1. AlN (aluminium nitride), Ge–vacancy complex (GeAl–VAl), charge-state-specific ground-state geometry: r²SCAN (remark: not checked against measurements) lowest principal elastic dipole moment at charge 0 (positive sign: defect expands the lattice) 3.6 eV, intermediate eigenvalue of the elastic dipole tensor in charge state 0 (positive for lattice expansion) 3.6 eV, largest eigenvalue of the defect force-dipole tensor at charge 0 (positive when the defect expands the lattice) 7.1 eV
2. quartz (silicon(IV) oxide) (space group P3<sub>2</sub>21), C–H complex (C<sub>O</sub>–H<sub>i</sub>), charge-state-specific ground-state geometry: HSE06 (remark: the supercell may bias an open shell's anisotropy; not checked against measurements) lowest principal elastic dipole moment at charge 0 (positive sign: defect expands the lattice) 0.0 eV, intermediate eigenvalue of the elastic dipole tensor in charge state 0 (positive for lattice expansion) 0.3 eV, largest eigenvalue of the defect force-dipole tensor at charge 0 (positive when the defect expands the lattice) 5.9 eV
3. diamond cubic Si (space group Fd-3m), B on Si's site next to Ga on Si's site, in its lowest form at each charge: r²SCAN (remark: the pair may not be bound) min eig(P<sub>ij</sub>), elastic dipole tensor, q = -2, E<sub>F</sub> − E<sub>VBM</sub> = 0 (positive for expansion) -9.1 eV, elastic dipole tensor, middle principal component, q = -2, E<sub>F</sub> at VBM, positive if the defect expands the lattice -9.1 eV, largest eigenvalue of the defect force-dipole tensor at charge -2, with the Fermi level at the valence band edge (positive when the defect expands the lattice) -8.5 eV
4. MgO (magnesium monoxide), F–vacancy complex (FO–VMg), charge-state-specific ground-state geometry: HSEsol (remark: not checked against measurements) min eig(P<sub>ij</sub>), elastic dipole tensor, q = -1, E<sub>F</sub> − E<sub>VBM</sub> = 0 (positive for expansion) 1.1 eV, elastic dipole tensor, middle principal component, q = -1, E<sub>F</sub> at VBM, positive if the defect expands the lattice 3.3 eV, largest eigenvalue of the defect force-dipole tensor at charge -1, with the Fermi level at the valence band edge (positive when the defect expands the lattice) 3.3 eV
5. 3C-carborundum (space group F-43m), interstitial Pt atom (Pt<sub>i</sub>), at the energy minimum of the migration path: PBEsol (remark: not checked against measurements) lowest principal elastic dipole moment at charge 0 (positive sign: defect expands the lattice) 19.4 eV, intermediate eigenvalue of the elastic dipole tensor in charge state 0 (positive for lattice expansion) 25.5 eV, largest eigenvalue of the defect force-dipole tensor at charge 0 (positive when the defect expands the lattice) 41.5 eV
6. HfO<sub>2</sub> (hafnium dioxide) (space group Pca2<sub>1</sub>), oxygen divacancy (VO–VO), charge-state-specific ground-state geometry: r²SCAN (remark: not checked against measurements) min eig(P<sub>ij</sub>), elastic dipole tensor, q = -2, E<sub>F</sub> − E<sub>VBM</sub> = 0 (positive for expansion) -9.8 eV, elastic dipole tensor, middle principal component, q = -2, E<sub>F</sub> at VBM, positive if the defect expands the lattice 4.0 eV, largest eigenvalue of the defect force-dipole tensor at charge -2, with the Fermi level at the valence band edge (positive when the defect expands the lattice) 5.7 eV
7. L12 Al3Sc (space group Pm-3m), Co on Al's site: PBEsol (remark: not checked against measurements) P<sub>min</sub>, lowest principal value of the elastic dipole tensor P<sub>ij</sub> (P > 0 for expansion) -5.1 eV, P<sub>2</sub>, elastic dipole tensor eigenvalue with P<sub>1</sub> ≤ P<sub>2</sub> ≤ P<sub>3</sub> (positive for expansion) -3.2 eV, P<sub>1</sub> (elastic dipole principal values ordered P<sub>1</sub> ≥ P<sub>2</sub> ≥ P<sub>3</sub>, positive for dilatation of the crystal) -3.2 eV
8. wurtzite GaN (space group P63mc), Rh on Ga's site, in its lowest form at each charge: DD-r²SCAN (remark: not checked against measurements) lowest principal elastic dipole moment at charge 0 (positive sign: defect expands the lattice) 0.4 eV, intermediate eigenvalue of the elastic dipole tensor in charge state 0 (positive for lattice expansion) 8.1 eV, largest eigenvalue of the defect force-dipole tensor at charge 0 (positive when the defect expands the lattice) 8.1 eV